DFT results

1. β-silicon nitride (space group P6₃/m), N-on-Si antisite (NSi), q = -3: r2SCAN meta-GGA (remark: such values missed their lab check) initial-state N 1s binding-energy shift from the perfect crystal (one atom 0.9 Å from the defect's centre) -0.42 eV, initial-state N 1s binding-energy shift from the perfect crystal (one atom 1.3 Å from the defect's centre) -0.94 eV, initial-state N 1s binding-energy shift from the perfect crystal (one atom 1.4 Å from the defect's centre) -1.65 eV, initial-state N 1s binding-energy shift from the perfect crystal (one atom 2.4 Å from the defect's centre) -3.96 eV, initial-state N 1s binding-energy shift from the perfect crystal (one atom 2.6 Å from the defect's centre) -3.93 eV, initial-state N 1s binding-energy shift from the perfect crystal (one atom 3.0 Å from the defect's centre) -1.73 eV